Computed values

With r²SCAN, we obtain for VRh3Ge2 (Imma) an average Bader charge of V of 1.02 e, an average Bader charge of Rh of -0.57 e and an average Bader charge of Ge of 0.35 e. Calculations on SrCuZnAl (R3m) with r²SCAN yield an average Bader charge of Sr of 1.35 e, an average Bader charge of Cu of -1.29 e, an average Bader charge of Zn of -0.93 e and an average Bader charge of Al of 0.87 e. Calculations on SrSiP2 (C2/c) with r²SCAN yield an average Bader charge of Sr of 1.48 e, an average Bader charge of Si of 2.10 e and an average Bader charge of P of -1.79 e. Calculations on Ti5O2 (C2/c) with r²SCAN yield an average Bader charge of Ti of 0.60 e and an average Bader charge of O of -1.49 e.